Simulation summary

formula	symmetry	case	functional	remark	result
Co2RuLa	#160	(11-20) facet, d_slab = 8.3 Å	HSE	doubtful: it includes the strain energy of another functional's geometry	surface energy 1.34 J/m2
ZrS	#109	Hf_{Zr}, 1 of 18 replaced	GFN1-xTB (tight binding)	-	computed gap between filled and empty levels 0.093 eV
Mg5Bi	R32	(10-10) surface, 6.4 Å film	HSE	-	computed band gap 0.00 eV
HfTiNi2SiGe	Cm	-	HSE	-	mean distance from Si to its 4 nearest neighbours 2.435 Å; mean distance from Ge to its 4 nearest neighbours 2.475 Å
rock-salt HfN	Fm-3m	-	MN12-L	-	density of states within about 0.4 eV of the Fermi level 0.299 states/eV per atom
PtHf4S10	#12	2D slab, N = 2 layers	DFT-LDA	-	ionization energy 6.41 eV
ThBrCl	#11	-	DFT-LDA	doubtful	density of states within about 0.2 eV of the Fermi level 0.476 states/eV per atom
CuZr4Mg	#123	Ca_{Mg}, 1 of 4 replaced	r²SCAN	-	lattice constant a 3.172 Å; lattice constant c 13.11 Å; mean distance from the doped site to its 12 nearest neighbours 3.373 Å; change in volume per atom 3.246 %
ScCsS2	#194	(11-20) facet, d_slab = 9.6 Å	r2SCAN+rVV10	-	electron affinity 2.20 eV
SbVO4	Pbcn	-	GGA-PBEsol	doubtful: two programs disagree under PBEsol	mean electron effective mass 1.47 m_e
PtRh2V	#40	neutral Rh_{V}, 32-atom simulation cell, with respect to the elemental phases	HSE	doubtful: it includes the strain energy of another functional's geometry	formation energy 2.45 eV
SnPbSeTe	#10	neutral Pb_{Sn}, calculated in a cell of 32 atoms	HISS	doubtful: the cells may differ in a second way, such as a distortion that only some of them made, so their differences needn't come from the stated change	computed widest gap near the Fermi level 0.394 eV; computed gap between filled and empty levels 0.394 eV